{"compound": "interstitially incorporated Sn in amorphous TiN", "system": "geometry-optimized from the largest cavities, site average", "method": "RPBE on r2SCAN geometries", "remark": "the same calculation in r2SCAN missed its lab check; a learned potential made the glass; the glass settled further at some sites; an estimate, as the glass settled further at some sites; single hops understate the barrier to diffusion", "E_sol at the saddle point of the easiest hop, referenced to bulk Sn [eV]": 4.43}